{"formula": "m-hafnium oxide", "case": "Ta-on-Hf substitution next to interstitial H, overall spin moment 0 μB when the defect charge is 0, 1 μB when it is -1", "xc": "HISS", "remark": "such values missed their lab check", "E_rel (q = 0, from the q = -1 geometry) [eV]": 0.99, "electron–phonon coupling strength (Huang–Rhys factor) in charge state 0, from the geometry of charge state -1": 20, "effective vibrational energy ħΩ of the charge 0 state along the 0/-1 configuration coordinate [meV]": 42, "E_rel (q = -1, from the q = 0 geometry) [eV]": 0.96, "electron–phonon coupling strength (Huang–Rhys factor) in charge state -1, from the geometry of charge state 0": 20, "effective vibrational energy ħΩ of the charge -1 state along the 0/-1 configuration coordinate [meV]": 41}